Computed values

When the 24 Zn atoms in amorphous InGaZnO4 of low density (5.24 g/cm³) (defect-free, quenched sample 5) is calculated with r2SCAN (remark: not checked against measurements; a learned potential made the glass), the Zn 1s XPS binding energy shift from the all-Zn average (initial-state approximation, mean of the 18 sites coordinated to 4 O) is -0.11 eV and the Zn 1s XPS binding energy shift from the all-Zn average (initial-state approximation, mean of the 4 sites coordinated to 5 O) is 0.09 eV.